HSE06 + spin-orbit coupling gives 2H-MoSe2 a thermopower of the undoped material at 900 K assuming DOS-proportional scattering of 426 μV/K.
r2SCAN + spin-orbit coupling predicts that Cu2MoS4 (P-42m) (remark: The undoped crystal's own electrons and holes change the coefficient by 10 μV/K or more up to 10¹⁸ per cm³ at 900 K, and the second set's often at heavier doping and lower temperature too. Those values hang on the gap, and on giving electrons and holes the same relaxation time. r2SCAN usually makes a gap too narrow. HSE06 gives these bands a gap of 1.82 eV) has a thermopower of the undoped material at 600 K assuming DOS-proportional scattering of 117 μV/K and a thermopower of the undoped material at 900 K assuming DOS-proportional scattering of 118 μV/K.
r2SCAN + spin-orbit coupling predicts that S2Zr (R-3m) (remark: The undoped crystal's own electrons and holes change the coefficient by 10 μV/K or more up to 10¹⁸ per cm³ at 900 K, and the second set's often at heavier doping and lower temperature too. Those values hang on the gap, and on giving electrons and holes the same relaxation time. r2SCAN usually makes a gap too narrow. HSE06 gives these bands a gap of 1.62 eV) has a thermopower of the undoped material at 600 K assuming DOS-proportional scattering of -163 μV/K and a thermopower of the undoped material at 900 K assuming DOS-proportional scattering of -59 μV/K.
r2SCAN + spin-orbit coupling predicts that AsBiSr3 (Pmmn) (remark: The undoped crystal's own electrons and holes change the coefficient by 10 μV/K or more up to 10¹⁹ per cm³ at 900 K, and the second set's often at heavier doping and lower temperature too. Those values hang on the gap, and on giving electrons and holes the same relaxation time. r2SCAN usually makes a gap too narrow. HSE06 gives these bands a gap of 0.89 eV) has a thermopower of the undoped material at 600 K assuming DOS-proportional scattering of -237 μV/K and a thermopower of the undoped material at 900 K assuming DOS-proportional scattering of -118 μV/K.
r2SCAN + spin-orbit coupling predicts that ordered AlSb0.125As0.875 (F-43m) has a thermopower of the undoped material at 600 K assuming DOS-proportional scattering of -904 μV/K and a thermopower of the undoped material at 900 K assuming DOS-proportional scattering of -613 μV/K.
HSE06 + spin-orbit coupling gives Tl2Te3 (C2/c) a thermopower of the undoped material at 600 K assuming DOS-proportional scattering of -486 μV/K and a thermopower of the undoped material at 900 K assuming DOS-proportional scattering of -350 μV/K.
HSE06 + spin-orbit coupling gives InGaSb2 (I-42d) a thermopower of the undoped material at 300 K assuming DOS-proportional scattering of -628 μV/K, a thermopower of the undoped material at 600 K assuming DOS-proportional scattering of -297 μV/K and a thermopower of the undoped material at 900 K assuming DOS-proportional scattering of -198 μV/K.
r2SCAN + spin-orbit coupling predicts that Ba2GeTe2Se2 (P21/m) (remark: The undoped crystal's own electrons and holes change the coefficient by 10 μV/K or more up to 10¹⁸ per cm³ at 900 K, and the second set's often at heavier doping and lower temperature too. Those values hang on the gap, and on giving electrons and holes the same relaxation time. r2SCAN usually makes a gap too narrow. HSE06 gives these bands a gap of 1.42 eV) has a thermopower of the undoped material at 600 K assuming DOS-proportional scattering of 423 μV/K and a thermopower of the undoped material at 900 K assuming DOS-proportional scattering of 190 μV/K.